- amorphous mixed oxide of indium, gallium and zinc in the atomic proportions 1:1:2, O atom (of those within 4 Å) whose 1s level changes most at an O vacancy (charge 0): r2SCAN with half a core hole (remark: such values missed their lab check; a learned potential made the glass; some sites may ionize in a larger cell; some sites aren't minima in HSE06; some sites include a lasting rearrangement of the glass) 1-standard-deviation spread in the center of gravity of the O K-edge absorption spectrum over 32 sites 0.31 eV, mean O K-edge absorption centroid energy of the 4 O atoms bonded to 2 Ga and 1 Zn (window 528–548 eV, broadening 1 eV, energy scale calibrated to the measured peak of ZnO) 539.10 eV, mean O K-edge absorption centroid energy of the 3 O atoms bonded to 1 Ga and 3 Zn (window 528–548 eV, broadening 1 eV, energy scale calibrated to the measured peak of ZnO) 538.87 eV, normalized first moment of the O K-edge absorption spectrum over 528–548 eV (1 eV broadening, calibrated to the measured ZnO peak, 3-site average for O bound to 1 In, 1 Ga and 1 Zn) 538.84 eV, normalized first moment of the O K-edge absorption spectrum over 528–548 eV (1 eV broadening, calibrated to the measured ZnO peak, 7-site average for O bound to 1 In, 1 Ga and 2 Zn) 538.65 eV, mean O K-edge absorption centroid energy of the 3 O atoms bonded to 1 In and 3 Zn (window 528–548 eV, broadening 1 eV, energy scale calibrated to the measured peak of ZnO) 538.81 eV
- amorphous ternary oxide containing gallium and zinc in a mole ratio of 1 to 2, random O atom, defectless: r2SCAN with half a core hole (remark: such values missed their lab check; a learned potential made the glass) 1-standard-deviation spread in the center of gravity of the O K-edge absorption spectrum over 56 sites 0.22 eV, mean O K-edge absorption centroid energy of the 12 O atoms bonded to 2 Ga and 1 Zn (window 528–548 eV, broadening 1 eV, energy scale calibrated to the measured peak of ZnO) 539.16 eV, mean O K-edge absorption centroid energy of the 5 O atoms bonded to 2 Ga and 2 Zn (window 528–548 eV, broadening 1 eV, energy scale calibrated to the measured peak of ZnO) 539.09 eV, mean O K-edge absorption centroid energy of the 11 O atoms bonded to 1 Ga and 2 Zn (window 528–548 eV, broadening 1 eV, energy scale calibrated to the measured peak of ZnO) 538.99 eV, mean O K-edge absorption centroid energy of the 18 O atoms bonded to 1 Ga and 3 Zn (window 528–548 eV, broadening 1 eV, energy scale calibrated to the measured peak of ZnO) 539.01 eV, centroid of the O K-edge X-ray absorption spectrum between 528 and 548 eV, broadened by 1 eV, aligned to the experimental peak of ZnO and averaged over the 6 sites where O is coordinated by 4 Zn 538.89 eV